{"compound": "the gas-phase dissociation Co(MeCp)(chd)⁻ → Co(MeCp)⁻ + chd", "system": "chd: 1,3-cyclohexadiene", "method": "ωB97M-V//ωB97X-D3(BJ)", "remark": "not checked against measurements; the double hybrid and the other functionals disagree", "dissociation energy at 0 K [eV]": 1.77}
{"compound": "amorphous phase of In-Ga-Zn-O with 1:1:2 cation stoichiometry", "system": "Ga atom (bonded to 4 O; 3.73 Å from the defect) (the higher in coupling of 2 such) at an O vacancy with one H 4.8 Å away (charge -1; as H on metal; the missing O was bonded to 1 In and 2 Zn; the metals nearest to the vacant site are In at 1.4 Å, Zn at 2.0 Å, Zn at 2.5 Å, Zn at 3.1 Å and Zn at 3.3 Å)", "method": "DFT (r2SCAN)", "remark": "such values missed their lab check; a learned potential made the glass; metals trap two of the electrons, and in HSE06 such forms are almost never as stable as charge +1; the sign means little, as η is near 1", "quadrupole coupling C_Q of ⁷¹Ga [MHz]": 11.6, "field-gradient asymmetry η": 0.97}
{"compound": "Pd in place of one Si atom in the top plane of the Ru/Si-terminated CsCl-type RuSi(110) surface", "method": "BEEF-vdW on rescaled rev-vdW-DF2 geometries", "remark": "the same calculation in rev-vdW-DF2 missed its lab check on pure metals", "substitution energy (Pd taken from solid Pd, Si returned to solid Si) [eV]": 1.23, "segregation energy (from the like site 4.2 Å deep, negative if this site is favored) [eV]": -1.06}
{"compound": "AlNi₃", "space_group": "Pm-3m", "system": "I diffusing interstitially, I on the Al sublattice in equilibrium, displaced Al ejected, ambient 1 bar HI plus 1 bar H₂, dilute-limit, compound formation neglected", "method": "RPBE + harmonic transition-state theory on rescaled r²SCAN geometries and vibrations", "remark": "not checked against measurements; run without spin, though r2SCAN would give the crystal moments; the lowest interstitial has a host atom off its site, which may take a high barrier to reach; in the undisturbed crystal it would dissolve less, bind to vacancies much more strongly and perhaps move faster; the small cell strains the interstitial, raising its energy; the small cell strains the saddle, raising its energy; one saddle of the network is mostly a move of host atoms, with an assumed prefactor; reaching this path from the most stable site may cost more", "log10 of the permeability in atoms/(m s) (100 °C)": -82.1, "log10 of the permeability in atoms/(m s) (400 °C)": -38.0, "log10 of the permeability in atoms/(m s) (800 °C)": -17.6}